AlInSeTe2 monolayer of the α-In2Se3 structure type, stacked Te-Al-Se-In-Te upward from the bottom, the polar form is the one with its fourfold metal below, uniform polarization reversal at fixed lattice, starting with the fourfold metal below and sixfold above, s is the path length over all atoms | r2SCAN+rVV10 (remark: not checked against measurements) | height of the central anion above the average metal height at s = 2.42 Å -0.11 angstrom | height of the central anion above the average metal height at s = 2.78 Å -0.21 angstrom | height of the central anion above the average metal height at s = 3.13 Å -0.31 angstrom | height of the central anion above the average metal height at s = 3.42 Å -0.38 angstrom | height of the central anion above the average metal height at s = 3.88 Å -0.47 angstrom | height of the central anion above the average metal height at s = 4.24 Å -0.52 angstrom